Q: What does LAK on r2SCAN geometries give for a Zn atom (bonded to 4 O; to 5 O without the defect; 1.80 Å from the defect) at an O vacancy (charge 0; the missing O was bonded to 1 In and 3 Zn; nearest metals In at 1.6 Å, Zn at 1.8 Å, Zn at 2.2 Å, Zn at 2.6 Å and In at 3.2 Å) in amorphous InGaZnO4 (remark: such values missed their lab check; a learned potential made the glass)?
A: The zinc-67 quadrupolar coupling C_Q is -12.7 MHz.